Computed values

rev-vdW-DF2 predicts that an ordered monolayer of the carboxylic acid C5H10O2 (R-COOH → RCOO* + ½ H2, R = butyl) on bare Cu(111) (5.21 molecules per nm², 2 per cell) (remark: this kind of calculation missed its lab check; such changes were mostly too negative) has a WF shift vs. uncoated substrate of -1.06 eV.